Computed values

DD-RSH-CAM run on YAG (Al5Y3O12), Co incorporated on the Y sublattice (remark: a further charge may be stable; this method missed its lab check) finished: lowest thermodynamically stable charge state = -1 e
hybrid DFT (HSE06) run on rhombohedral AlLaO3 in R-3c, rhombohedral, Ti incorporated on the Al sublattice (remark: a charge may not be stable; this method missed its lab check) finished: lowest thermodynamically stable charge state = -1 e
DD-RSH-CAM run on Zn3MgSe4 in P-43m, cubic, P incorporated on the Mg sublattice, ordered alloy (remark: a charge may not be stable; a further charge may be stable) finished: lowest thermodynamically stable charge state = -2 e
DD-RSH-CAM run on MgZn7Se8 in F-43m, In on Zn's site, an ordered alloy, on the 4b site with 4 Se neighbours at a mean 2.47 Å (remark: a lower state may be missing; a charge may not be stable; a further charge may be stable; this method missed its lab check) finished: lowest thermodynamically stable charge state = -1 e
hybrid DFT (HSE06) run on rhombohedral TiBaO3, Ru in an interstitial position (remark: a lower state may be missing; a further charge may be stable; this method missed its lab check) finished: lowest thermodynamically stable charge state = 0.00 e
DD-RSH-CAM run on cubic ZnS, Si incorporated on the Zn sublattice (remark: a charge may not be stable) finished: lowest thermodynamically stable charge state = -1 e
r2SCAN with HSE06 band edges run on ZrHfO4 in Cmmm, orthorhombic, Re incorporated on the Hf sublattice (remark: the carriers may be the host's own; a charge may not be stable) finished: lowest thermodynamically stable charge state = -3 e
hybrid DFT (HSE06) run on α-quartz GeO2 in P3121, Br on O's site (remark: a further charge may be stable; this method missed its lab check) finished: lowest thermodynamically stable charge state = -1 e
r2SCAN with HSE06 band edges run on Al3InP4 in P-43m, cubic, Si in an interstitial position, ordered alloy (remark: a lower state may be missing; a charge may not be stable) finished: lowest thermodynamically stable charge state = -2 e
r2SCAN with HSE06 band edges run on inverse spinel SnZn2O4 in P4122, tetragonal, Pt incorporated on the Sn sublattice finished: lowest thermodynamically stable charge state = 0.00 e
r2SCAN with HSE06 band edges run on Zn4SeS3 in P-43m, cubic, Pd in an interstitial position, ordered alloy (remark: a lower state may be missing) finished: lowest thermodynamically stable charge state = 0.00 e
hybrid DFT (HSE06) run on AlGaSb2 in P-4m2, tetragonal, Si in an interstitial position, ordered alloy (remark: a lower state may be missing; a charge may not be stable; this method missed its lab check) finished: lowest thermodynamically stable charge state = -1 e
hybrid DFT (HSE06) run on luzonite AlGa3As4, F incorporated on the As sublattice, ordered alloy (remark: a charge may not be stable) finished: lowest thermodynamically stable charge state = -2 e
r2SCAN+rVV10 with HSE06 band edges run on ZnMgSe2 in P-4m2, tetragonal, Ti in an interstitial position, ordered alloy (remark: a lower state may be missing; a further charge may be stable) finished: lowest thermodynamically stable charge state = 0.00 e
r2SCAN with HSE06 band edges run on Al3GaP4 in P-43m, cubic, Cr in an interstitial position, ordered alloy (remark: a lower state may be missing) finished: lowest thermodynamically stable charge state = 0.00 e
r2SCAN+rVV10 with HSE06 band edges run on As2Se3 in C2/m, monoclinic, Ag incorporated on the As sublattice, Wyckoff position 4i, 6-fold coordinated by Se, average bond length 2.68 Å (remark: a charge may not be stable; a further charge may be stable; this method missed its lab check) finished: lowest thermodynamically stable charge state = -4 e